Computed values

crystal  space group  method  volumetric mass density [g/cm3]  decomposition energy (negative if stable) [meV atom⁻¹]  cohesive energy per atom [eV per atom]  N(E_F) [per eV per atom]
Ti6BAs2  P-62m  DFT (r2SCAN)  5.59  -45  5.33  0.35